compound & system & functional & remark & result \\
\hline
Mo(110) with 5.4 Cl/nm² on the terrace & etch step *MoO2 + *Cl → MoO2Cl(g) (the Mo is an adatom, and takes Cl from the terrace), 1.12 nm² cell & RPBE//r2SCAN+rVV10 & not checked against measurements; the open-shell product is less sure & ΔE$_{des}$ of the volatile product from its most stable adsorbed configuration located 3.27 eV \\
Si(100)-(2×1) saturated with coadsorbed NH$_2$ and H (one of each per dimer, NH$_2$ in a same-side arrangement along the row) & etch step (*Si)2(*SiH)Si(NH2) + HF(g) + H2O(g) → (*Si)(*SiH)SiF(NH2) + *SiH + H2O(g) (HF breaking the Si-Si back bond, with H2O as the proton's relay), 1.18 nm² cell & rev-vdW-DF2//r2SCAN+rVV10 & not checked against measurements; a better way to the gas may need less & desorption energy of the gas-phase product 0.31 eV \\
amorphous SiO$_2$ surface with 4.1 OH groups per square nanometer & reaction O-H* + SiH3(NiPr2) → O-SiH2(NiPr2)* + H2 (first ligand exchange), 1.45 nm² cell & HSE06-D3(BJ)//r2SCAN+rVV10 with a CCSD(T) cluster correction & not checked against measurements; includes a rearrangement after desorption; one patch of a glass that a learned potential made & desorption energy E$_{des}$ of the gaseous product -0.22 eV \\
diamond(111), with one H on each top C atom & reaction C-H* + MoO2Cl2 → C-MoO2Cl* + HCl (ligand exchange on a hydrogen-ended surface), 0.88 nm² cell & HSE06-D3(BJ)//r2SCAN+rVV10 with a CCSD(T) cluster correction & not checked against measurements & E$_{des}$ of the gaseous product 0.28 eV \\
hydroxylated α-Al2O3(0001), with 15.3 bridging OH per nm² & reaction O-H* + Ru(EtCp)(dmpd) → O-Ru(EtCp)* + Hdmpd (first ligand exchange; dmpd = 2,4-dimethylpentadienyl), 1.37 nm² cell & HSE06-D3(BJ)//r2SCAN+rVV10 & not checked against measurements; includes a rearrangement after desorption & E$_{des}$ of the gaseous product -0.39 eV \\
Ir(111) with 1.0 F/nm² on the terrace & etch step *Ir + *F → IrF(g) (the Ir is an adatom, and takes F from the terrace), 1.02 nm² cell & rev-vdW-DF2//r2SCAN+rVV10 & not checked against measurements; its electronic state is in doubt; the open-shell product is less sure & desorption energy (E$_{des}$) of the gas-phase product 4.98 eV \\
NH$_2$/NH$_3$-terminated GaN(0001) (3:1 ratio, one ligand on every top Ga) & etch step *Ga + *NH2 + HF(g) → *Ga-F + NH3(g) (HF turning NH2 into NH3), 1.05 nm² cell & rev-vdW-DF2//r2SCAN+rVV10 & not checked against measurements; includes a rearrangement after desorption; the polar slab has an unscreened field & desorption energy (E$_{des}$) of the gas-phase product -1.31 eV \\
otherwise clean Si(111)-2×2 with adatoms & reaction H* + H* → H2(g) (recombinative desorption) at an adatom and the nearest rest atom (Ge-H and Ge-H), 1.54 nm² cell & r2SCAN+rVV10 & not checked against measurements; includes a rearrangement after desorption & E$_{des}$ of the gaseous product -0.29 eV \\